DFT results

Crystal, System, Method, Remark, net charge on the reacting H atom from Bader analysis of the transition state [e], net charge on the reacting Ti atom from Bader analysis of the transition state [e], net charge on the reacting O atom from Bader analysis of the transition state [e]
β-Si3N4(0001) with 6.0 NH2 and 6.0 NH per nm², "reaction N-H* + Ti(OMe)4 → N-Ti(OMe)3* + MeOH (first ligand exchange), 1.50 nm² cell", r2SCAN+rVV10, charges from the smooth valence density, 0.56, 2.24, -1.22